DFT results

C (Fd-3m), In on C's site, charge +1, 2 unpaired electrons, no free-carrier scattering, 1e20 defects/cm³ by r2SCAN + T-matrix and Boltzmann transport (remark: this method missed its lab check on dopants that give free carriers; leaves out scattering by the defect's spin or reorientation; rough, as its spin state depends on the k-points) => κ$_{lat}$ at 300 K with the defects modeled as pure mass disorder 530 W/(m K), κ$_{lat}$ at 300 K with the defect modeled as a pure force-constant perturbation 489 W/(m K)
bare W(110), reaction [C2H5O]* + MoOCl4 → Cl* + [C2H5O]MoOCl3 at a full inhibitor layer of ethanol (bound by EtOH → C2H5O* + ½ H2; 6.7 per nm²), 1.48 nm² cell by rev-vdW-DF2//r2SCAN+rVV10 (remark: not checked against measurements; other bonds change too) => reaction energy from the separated reactants to the adsorbed products -1.61 eV, ΔE$_{r}$ for non-interacting reactants going to non-interacting products -0.35 eV
gas-phase dissociative ionization e⁻ + S(OH)(OEt) → S(OH)⁺ + OEt + 2 e⁻ by B2GP-PLYP-D3(BJ)//ωB97X-D3(BJ) (remark: not checked against measurements; a structure keeps a stray imaginary mode) => thermodynamic threshold (T = 0 K) 12.04 eV
reactant complex of the gas-phase abstraction Ir(EtCp)(chd) + OH → Ir(cyclo[C(CH2CH2)CHCHCHCH])(chd) + H2O, doublet; chd: 1,3-cyclohexadiene by PW6B95-D3(BJ)//ωB97X-D3(BJ) (remark: not checked against measurements) => relative enthalpy ΔH at 298 K (isolated reactants taken as zero) -63.2 kJ mol⁻¹
gas-phase reaction In(CH2SiMe3)Cl2 → InCl2 + CH2SiMe3 by ωB97M(2)//PBE0-D3(BJ) (remark: not checked against measurements) => bond dissociation enthalpy at 298 K 277.1 kJ mol⁻¹
isolated C⁰–Al⁰ atom pair, energies in the center-of-mass system, collision at zero impact parameter, lowest state found by scalar-relativistic Hartree-Fock (remark: not checked against measurements) => internuclear separation at closest approach for E = 1000 eV 0.2811 Å, internuclear separation at closest approach for E = 3000 eV 0.1539 Å
wurtzite AlN with 8.33% Mg and 8.33% Si on the cation sublattice, (0001) film, 0% biaxial strain, one Al$_{40}$Mg$_{4}$Si$_{4}$N$_{48}$ SQS by r2SCAN+rVV10 => CN_eff(N) 3.8, average bond distance of N to its bonded neighbors 1.880 Å
surface-hydroxylated m-HfO$_{2}$(-111) (2.3 OH_t and 2.3 OH_br per nm²), F atom (bonded to Hf of the surface) of reacted CF2 (split into CHF (with H from the slab, on O) and F (on Hf)), surface coverage 0.76 nm⁻² by PBEsol ΔSCF on r2SCAN+rVV10 geometries (remark: not checked against measurements; other products may be lower) => F 1s binding energy shift relative to F bonded to C in gas-phase CF$_{2}$ -6.19 eV
tetragonal BaTiO3 (P4mm), interstitial H by DD-RSH-CAM (remark: the perfect host is probably unstable at 0 K) => nearest-neighbour H–O distance, charge state +1 0.95 Å, nearest-neighbour H–O distance, charge state 0 0.95 Å
low-density amorphous InGaZnO$_{4}$ (4.75 g/cm³), O atom (bonded to 1 In and 3 Zn; 3.64 Å from the defect) at interstitial H (charge -1; as a hydroxyl; nearest metals Ga at 2.4 Å, Zn at 2.6 Å, In at 2.8 Å, Zn at 3.3 Å and Zn at 3.4 Å) by LAK on r2SCAN geometries (remark: such values missed their lab check; a learned potential made the glass; metals trap two of the electrons, and in HSE06 such forms are almost never as stable as charge +1; includes a lasting rearrangement of the glass; the sign means little, as η is near 1) => electric quadrupole coupling constant C_Q of the O-17 nucleus -2.51 MHz
unimolecular decomposition WO₂H₂⁻ → O⁻ + W(O)H₂ in vacuum by ωB97M-V//ωB97X-D3(BJ) (remark: not checked against measurements) => dissociation energy at 0 K 7.93 eV
monoclinic ZrO2 (P21/c), Ti on Zr's site, charge +1, spin 1/2, about C1 symmetry, nucleus: Ti with 7 O at 1.86 to 2.29 Å, part of the defect, 2.07 Å from the atom with the most spin by HSE06 hybrid DFT (remark: transition-metal guests' couplings missed their lab check; a lower, rearranged state exists; the orbital term is left out, and may be large) => A$_{dip}$(⁴⁷Ti) (A∥ = A$_{iso}$ + 2A_dip) -0.26 MHz
C at the asymmetric 33.6° grain boundary (-2 -13 5)/(-3 -3 2) (Σ33) in bcc Mo, lowest arrangement found, 1.43 solute atoms per nm² by LAK + Landauer transport (remark: the same calculation in r2SCAN missed its lab check on pure metals' clean boundaries) => solute-induced increase in specific grain boundary resistance 0.049 fΩ m², resistance–area product (RA) 0.936 fΩ m², average probability that an electron coming from the (-2 -13 5) grain is reflected 52.6 %, average probability that an electron coming from the (-3 -3 2) grain is reflected 52.1 %, G/A (Landauer) 0.5592 ×10¹⁵ S/m²
H/Si(110) (H-capped everywhere but the reacting site), band of the Sb-H stretch of SbH2 bonded to Si (2 modes per cell) at the reacting site after the step SbH3(g) → SbH2* + H* (at two bonded surface atoms (bare Si and bare Si)), cell covering 1.3 square nanometres by r2SCAN+rVV10 (remark: the product may have lower forms) => average bond length for the stretching mode 1.722 Å, Cartesian spring constant between the bonded atoms along the internuclear axis 13.4 eV/Å²
Ti(OiPr)4 adsorbed on β-Si3N4(0001) with 6.0 F and 6.0 NH per nm², adsorbed as the whole molecule, 0.67 per square nanometre by rev-vdW-DF2//r2SCAN+rVV10 (remark: not checked against measurements) => adsorbate binding energy E$_{b}$ (more negative = stronger binding) -0.89 eV
As-doped Ti(0001) (one substitutional dopant, site 2.2 Å below the surface) by r2SCAN+rVV10 on rescaled rev-vdW-DF2 geometries (remark: the same calculation in rev-vdW-DF2 missed its lab check on pure metals; magnetic, but relaxed without spin) => energy change on replacing one titanium atom with arsenic drawn from gaseous AsH$_{3}$ less 3/2 H$_{2}$, the removed atom going to solid titanium -2.33 eV, solute segregation energy (zero at the corresponding site 4.5 Å deep, negative where this site is more stable) 0.32 eV